Simulation summary

Formula, Symmetry, Case, Theory, Remark, Result
perovskite SrVO3, -, -, SCAN, -, density of states N(E) averaged over approximately EF ± 0.2 eV 0.291 states/eV per atom; DOS spin polarization near EF 87.29 %
ordered Mg1.5Zn0.5Cu, Cmmm, -, TM, -, density of states N(E) averaged over approximately EF ± 0.2 eV 0.306 states/eV per atom
CaSc2Pt3, P4/mmm, uniaxial [001] strain of -3%, PBEsol, -, density of states N(E) averaged over approximately EF ± 0.2 eV 0.543 states/eV per atom; E_strain 5.608 meV/atom; uniaxial stress σ (positive in tension) -3.539 GPa
CoPd2Cu4, R3m, -, PBEsol, -, density of states N(E) averaged over approximately EF ± 0.2 eV 0.660 states/eV per atom; DOS spin polarization near EF -43.77 %; maximum local spin moment 1.726 μ_B
HgCu5, P-62m, -, HSE06, -, density of states N(E) averaged over approximately EF ± 0.2 eV 0.220 states/eV per atom
Zr5W2, R-3m, -, r2SCAN, "doubtful: the cells may differ in a second way, such as a distortion that only some of them made, so their differences needn't come from the stated change", density of states N(E) averaged over approximately EF ± 0.2 eV 1.155 states/eV per atom; shear modulus (VRH average) 40.15 GPa; Hill-averaged Young's modulus 107.9 GPa; elastic constant C11 170.6 GPa; elastic constant C12 85.15 GPa; elastic constant C13 79.10 GPa
RhAl2, I4/mmm, -, mTASK, -, density of states N(E) averaged over approximately EF ± 0.2 eV 0.236 states/eV per atom; Fermi-surface average of vF 7.137 10⁵ m/s
NbV5, P-3m1, -, r2SCAN, -, density of states N(E) averaged over approximately EF ± 0.2 eV 1.534 states/eV per atom
YRh2P2, P4/nmm, uniaxial [001] strain of +2%, EV93, -, density of states N(E) averaged over approximately EF ± 0.2 eV 0.476 states/eV per atom
YNi2B2, Fddd, "uniaxial strain ∥ [001]: +2%, transverse dimensions constant", HSE06, -, density of states N(E) averaged over approximately EF ± 0.2 eV 0.375 states/eV per atom; E_strain 3.666 meV/atom; uniaxial stress σ (positive in tension) 4.666 GPa
Pt5GeP, P4/mmm, -, HSE06, -, density of states N(E) averaged over approximately EF ± 0.2 eV 0.302 states/eV per atom
CaMgAu2Si2, P-3m1, on the lattice of CaMgPd2Si2, r2SCAN, -, density of states N(E) averaged over approximately EF ± 0.2 eV 0.304 states/eV per atom
Pt2AgSn4, R-3m, -, AM05, -, density of states N(E) averaged over approximately EF ± 0.2 eV 0.335 states/eV per atom
MoSi2-type Cr2Al, -, uniaxial [001] strain of +0.5%, TM, -, density of states N(E) averaged over approximately EF ± 0.2 eV 0.828 states/eV per atom; Fermi-surface average of vF 2.836 10⁵ m/s; E_strain 0.210 meV/atom; uniaxial stress σ (positive in tension) 1.188 GPa
C40 TiSi2, P6222, "+1.5% uniaxial strain along [1-100], other dimensions held", HSEsol, -, density of states N(E) averaged over approximately EF ± 0.2 eV 0.308 states/eV per atom; E_strain 3.360 meV/atom; uniaxial stress σ (positive in tension) 5.177 GPa
Hf2CSe, P63/mmc, "+2.4% equibiaxial strain in (0001), other strain components zero", PBEsol, -, density of states N(E) averaged over approximately EF ± 0.2 eV 0.181 states/eV per atom; E_strain 20.54 meV/atom; avg. in-plane stress (+ = tension) 8.760 GPa
1T-Nb2CS2, P-3m1, +2.25% shear strain between [1-100] and [0001], HSE06+D3(BJ), -, density of states N(E) averaged over approximately EF ± 0.2 eV 0.235 states/eV per atom
Zr2Fe3Ni, R-3m, -, rVV10, not the ground state, density of states N(E) averaged over approximately EF ± 0.2 eV 1.252 states/eV per atom; DOS spin polarization near EF -14.66 %; maximum local spin moment 1.350 μ_B
ScZr2Au3Al3, Amm2, ε_biax = -1% in the (001) plane, PBEsol, -, density of states N(E) averaged over approximately EF ± 0.2 eV 0.393 states/eV per atom; E_strain 2.512 meV/atom; avg. in-plane stress (+ = tension) -2.257 GPa
PtNi3Si2, P-6m2, P = 3 GPa, PBEsol, -, density of states N(E) averaged over approximately EF ± 0.2 eV 0.546 states/eV per atom
Pd3SeS5, R3, -, r2SCAN+rVV10, -, density of states N(E) averaged over approximately EF ± 0.2 eV 0.290 states/eV per atom
VIr2Zn, P4/mmm, -, PBEsol, -, density of states N(E) averaged over approximately EF ± 0.2 eV 0.742 states/eV per atom; Fermi-surface average of vF 5.050 10⁵ m/s; shear modulus (VRH average) 102.8 GPa; Hill-averaged Young's modulus 271.7 GPa; elastic constant C11 431.5 GPa; elastic constant C12 130.0 GPa
Hg2PoTe, P4/mmm, uniaxial [110] strain of +3%, r2SCAN, -, density of states N(E) averaged over approximately EF ± 0.2 eV 0.597 states/eV per atom; Fermi-surface average of vF 7.379 10⁵ m/s; uniaxial stress σ (positive in tension) 1.619 GPa
FeCu2Al4, I4/mmm, -, optB88-vdW, -, density of states N(E) averaged over approximately EF ± 0.2 eV 0.467 states/eV per atom